Simulation summary

When the reaction CH3CH2OH* → CH3CHOH* + H* on Ru(0001) precovered with 1.9 (Cp) per nm² (1.59 nm² cell) is calculated with rev-vdW-DF2 (remark: this method missed its lab check on clean surfaces' barriers; the clean surface's cell may differ in width), the difference in gas-referenced transition-state energy between the covered and clean surfaces (covered − clean) is 0.23 eV. When the reaction Mo(CH2CHCH2)Cp(CO)2* → Mo(cyclo[CCHCHCHCH])(CH2CHCH2)(CO)2* + H* on Mo(321) precovered with 1.8 (Cp) per nm² (in-plane cell area 1.67 nm²) is calculated with optB88-vdW//rev-vdW-DF2 (remark: the same calculation in rev-vdW-DF2 missed its lab check on clean surfaces' barriers; the clean surface was searched harder than the layer), the difference in gas-referenced transition-state energy between the covered and clean surfaces (covered − clean) is 0.45 eV. We ran optB88-vdW//rev-vdW-DF2 on the reaction Ir(MeCp)(cod)* → Ir(cod)* + (MeCp)* on Ir(111) precovered with 3.7 NH per nm² (1.61 nm² cell, cod: 1,5-cyclooctadiene) (remark: the same calculation in rev-vdW-DF2 missed its lab check on clean surfaces' barriers; the layer has a lower arrangement that the search missed; the barrier may be too high, as the path starts above the reactants' lowest state; the search may have missed a lower arrangement of the layer; the saddle is mainly another motion than the bond's breaking; it binds differently on the clean surface; the clean surface's value is doubtful) and found that its difference in gas-referenced transition-state energy between the covered and clean surfaces (covered − clean) is 0.77 eV.